DFT results

Task: estimate the HSE12s result for Ge3Sb2Se2Te4 (space group R3m, No. 160).
Answer: calculated band gap 0.18 eV

Task: estimate the DFT-HSE06 result for TaHfSi (space group Ima2, No. 46) (in the unit cell of HfZrSi).
Answer: calculated band gap 0.00 eV

Q: What does r²SCAN+D3(BJ)-ATM give for Ba4N2HCl (space group R-3m) (on the lattice of Sr4N2HCl)?
A: The lowest optical phonon at the zone centre (negative if imaginary) is 38.43 cm⁻¹.

Task: estimate the DFT-r2SCAN result for InTlNa2Cl4 (space group P2/m, No. 10) (in the unit cell of Na2TlInBr4).
Answer: mean distance to the nearest neighbour 3.084 Å and mean distance from the Cl site to its 6 nearest neighbours 3.162 Å

Task: estimate the PET-OMat-S (machine-learned potential) result for ReTi2V9 (space group Cmmm, No. 65).
Answer: volume 14.1 Å³ per atom

Q: What does WC give for GaZr2C (space group R-3m, No. 166)?
A: The density of states within about 0.2 eV of the Fermi level is 0.347 states/eV per atom, the mean Fermi velocity is 5.043 10⁵ m/s and the energy relative to the R3m structure is -17.11 meV/atom.

Task: estimate the r²SCAN+D3(BJ) result for PtBr3I (space group C2/m, No. 12).
Answer: volume 28.3 Å³ per atom

Q: What does DFT-PBEsol give for Mg4P2O (space group I4/mmm, No. 139)?
A: The mean electron effective mass is 0.31 electron masses.

Task: estimate the DFT-r2SCAN result for NiAs-type IrSn (space group P63/mmc).
Answer: bulk modulus 172 GPa

Q: What does SCAN give for SnAgLi2 (space group Fm-3m, No. 225)?
A: The formation energy is -0.33 eV per atom.

Q: What does DFT-r2SCAN give for GaZn3 (space group I4/mmm, No. 139)?
A: The resistivity times mean free path, ρλ (in the basal plane) is 5.952 10⁻¹⁶ Ω m² and the resistivity times mean free path, ρλ (along c) is 6.212 10⁻¹⁶ Ω m².

Task: estimate the DFT-PBEsol result for Zn3Ba2 (space group Immm, No. 71).
Answer: longitudinal speed of sound in a polycrystal 2.813 km/s, transverse speed of sound in a polycrystal 1.504 km/s and elastic Debye temperature 164.9 K

Task: estimate the DFT-r2SCAN result for WCs2OCl5 (space group I4mm, No. 107).
Answer: density of states within about 0.2 eV of the Fermi level 0.495 states/eV per atom

Task: estimate the DFT-HSE06 result for RhCuTe4 (space group P2/m) (at 2 GPa) (remark: without LO-TO splitting).
Answer: highest zone-center phonon frequency 234 cm⁻¹

Q: What does r²SCAN+SOC give for ordered Ba0.25Sr0.75NiSi (space group I4mm, No. 107) (external pressure of 2 GPa)?
A: The density of states within about 0.4 eV of the Fermi level is 0.633 states/eV per atom.

Q: What does DFT-HSE06 give for Ti4RuPtSi4 (space group C2/m)?
A: The longitudinal speed of sound in a polycrystal is 6.848 km/s, the transverse speed of sound in a polycrystal is 3.808 km/s and the elastic Debye temperature is 515.8 K.

Task: estimate the DFT-PBEsol result for PdAu (space group Pmma).
Answer: transverse speed of sound in a polycrystal 1.750 km/s and elastic Debye temperature 234.7 K

Task: estimate the SevenNet-l3i5 (machine-learned potential) result for AlB2-type ZrB2 (remark: without LO-TO splitting).
Answer: highest zone-center phonon frequency 739 cm⁻¹

Task: estimate the PET-OMAD-S (machine-learned potential) result for AuSbAs (space group P3m1, No. 156).
Answer: elastic constant C44 67.10 GPa, Poisson's ratio (Hill average) 0.321, longitudinal speed of sound in a polycrystal 3.683 km/s, transverse speed of sound in a polycrystal 1.890 km/s and elastic Debye temperature 226.6 K

Q: What does HSE12s give for CdLa3O (space group Pm-3m) (+2% uniaxial strain along [110], other dimensions held)?
A: The energy relative to the unstrained cell is 3.758 meV/atom and the uniaxial stress, positive in tension is 2.227 GPa.

Task: estimate the DFT-PBEsol result for Au9Nb2Hf (space group P-3m1, No. 164).
Answer: volume 17.6 Å³ per atom

Task: estimate the DFT-r2SCAN result for MoLi3O3F3 (space group R3, No. 146) ((0001) biaxial strain, ε = -1%).
Answer: static dielectric constant 9.3

Task: estimate the HSE12 result for L10 RhV.
Answer: lowest optical phonon at the zone centre (negative if imaginary) 188.9 cm⁻¹

Q: What does DFT-HSE06 give for NiIr2 (space group P-3m1, No. 164) (-2% [11-20] uniaxial strain) (remark: without LO-TO splitting)?
A: The highest zone-center phonon frequency is 262 cm⁻¹.